Q: What does r²SCAN+rVV10 give for Sc₂Bi₂Sb₂S₉ in Cm (remark: doubtful: it includes the strain energy of another functional's geometry)?
A: The heat of formation is -0.99 eV atom⁻¹.

Task: estimate the HSEsol result for Mg₄IrPtAl₂ in P6̄m2 (under biaxial strain of +2% in the (0001) plane, other dimensions fixed).
Answer: theoretical band gap 0.00 eV

Q: What does SevenNet-l3i5 (machine-learned potential) give for Ir₈Ag in I4/mmm?
A: The lowest zone-centre optic mode frequency (negative when imaginary) is 80.98 1/cm.

Task: estimate the MN15-L result for Fe3CoSi4 in R3.
Answer: theoretical band gap 0.00 eV

Task: estimate the WC result for CsHgN₃O₆ in R3.
Answer: electron band mass 0.41 mₑ

Task: estimate the r²SCAN result for Cs2PoI6 in Fm-3m (+4.5% biaxial strain in the (110) plane).
Answer: mass per unit volume 4.437 g/cm³, mean distance to the closest neighbouring atom 3.274 Å, shortest I–X distance (X in the first shell) 3.017 Å, longest center-to-vertex distance in the I coordination polyhedron 3.029 Å and lattice strain perpendicular to the (110) planes -1.969 %

Q: What does r²SCAN+D3(BJ) give for C2H6Cl2SSe in P21?
A: The theoretical minimum vertical band gap is 3.029 eV.

Task: estimate the PET-MAD-S 1.6 (machine-learned potential) result for BaAgAlF₆ in P312.
Answer: heat of formation -3.39 eV atom⁻¹